Calculated properties

Q: What does PBEsol on HSE06 geometries give for the complex formed by Mg on the Si site and vanadium on the Si site in 4H-SiC in P6_3mc, #186 (4H polytype, charge 0, spin 1/2, on the hexagonal site of Si and the quasi-cubic site of Si, about C1 symmetry, nucleus: V with 4 C at 1.82 to 1.94 Å, part of the defect, 4.98 Å from the atom with the most spin)?
A: The net spin on the atom (in its Voronoi cell) is 0.003 electrons.

Q: What does PBEsol on HSE06 geometries give for the complex formed by F on the O site and Sc on the Hf site in monoclinic HfO2 in P2_1/c, #14 (charge -1, spin 1/2, on the O site with 3 Hf at a mean 2.08 Å, about C1 symmetry, nucleus: F with 1 Sc at 2.19 Å and 2 Hf at 2.19 to 2.23 Å, part of the defect, 2.19 Å from the atom with the most spin)?
A: The net spin on the atom (in its Voronoi cell) is 0.009 electrons.

Task: estimate the HSE06 result for the complex formed by N on the P site and a P vacancy in InP (charge 0, spin 1/2, about C1 symmetry, nucleus: In with 4 P at 2.56 to 2.57 Å, 4.27 Å from the atom with the most spin) (remark: this charge is never the stable one).
Answer: net spin on the atom (in its Voronoi cell) 0.014 electrons, net s spin on the atom (in its PAW sphere) 0.004 electrons, net p spin on the atom (in its PAW sphere) 0.007 electrons and net d spin on the atom (in its PAW sphere) 0.002 electrons

Task: estimate the DD-PBE0 on HSE06 geometries result for Ga on Si's site next to Te on Si's site in diamond cubic Si in Fd-3m (charge 0, spin 1/2, about C3v symmetry, nucleus: Si with 3 Si at 2.33 to 2.34 Å and 1 Te at 2.62 Å, with the most spin, mean of 3 alike) (remark: the cell is far too small for this state; sensitive to the k-mesh).
Answer: net spin on the atom (in its Voronoi cell) 0.073 electrons

Q: What does PBEsol on HSE06 geometries give for a substitutional Au impurity in Ge (at the measured lattice, charge -2, spin 1/2, about Cs symmetry, nucleus: Au with 4 Ge at 2.42 to 2.45 Å, part of the defect, 2.45 Å from the atom with the most spin) (remark: not a gapped ground state in this method; sensitive to the k-mesh)?
A: The net spin on the atom (in its Voronoi cell) is 0.105 electrons.

Task: estimate the r2SCAN on HSE06 geometries result for the complex formed by S on the O site and a Si vacancy in low quartz (SiO2) (charge +1, spin 1/2, about C1 symmetry, nucleus: O with 1 Si at 1.59 Å, 2.07 Å from the atom with the most spin) (remark: this charge is never the stable one).
Answer: net spin on the atom (in its Voronoi cell) 0.279 electrons

Task: estimate the DD-PBE0 on HSE06 geometries result for Hg on Sn's site in rutile SnO2 in P42/mnm (charge +1, spin 1/2, about C2h symmetry, nucleus: Sn with 6 O at 2.03 to 2.07 Å, 2.04 Å from the atom with the most spin, mean of 2 alike).
Answer: net spin on the atom (in its Voronoi cell) -0.001 electrons

Task: estimate the PBEsol on HSE06 geometries result for the complex formed by Si on the Hf site and W on the Hf site in HfZrO4 in Pc, #7 (polar orthorhombic phase, Hf and Zr in alternate (001) planes, charge 0, spin 1, about C1 symmetry, nucleus: W with 7 O at 1.97 to 2.37 Å, part of the defect and with the most spin).
Answer: net spin on the atom (in its Voronoi cell) 1.339 electrons

Q: What does DD-PBE0 on HSE06 geometries give for Zr on the Ga site in GaP (charge -1, spin 1, about Td symmetry, nucleus: P with 4 Ga at 2.35 to 2.37 Å, 4.53 Å from the atom with the most spin, mean of 12 alike) (remark: a mean over unlike nuclei or directions)?
A: The net spin on the atom (in its Voronoi cell) is 0.010 electrons.

Q: What does DD-PBE0 on HSE06 geometries give for Tc on In's site in bixbyite In2O3 in Ia-3 (charge +3, spin 1/2, on the In site with 6 O at a mean 2.19 Å, about C2 symmetry, nucleus: Tc with 6 O at 1.78 to 2.18 Å, part of the defect and with the most spin)?
A: The net spin on the atom (in its Voronoi cell) is 0.775 electrons.

Q: What does r2SCAN on HSE06 geometries give for the complex formed by C on the Al site and Y on the Al site in alpha-Al2O3 (charge +2, spin 1/2, about C1 symmetry, nucleus: C with 3 O at 1.29 to 1.30 Å, part of the defect, 2.99 Å from the atom with the most spin)?
A: The net spin on the atom (in its Voronoi cell) is 0.000 electrons.

Task: estimate the PBEsol on HSE06 geometries result for Ta on Zr's site next to Y on Zr's site in monoclinic ZrO2 in P21/c (charge -1, spin 1/2, about C1 symmetry, nucleus: Zr with 7 O at 2.07 to 2.26 Å, 3.46 Å from the atom with the most spin).
Answer: net spin on the atom (in its Voronoi cell) 0.032 electrons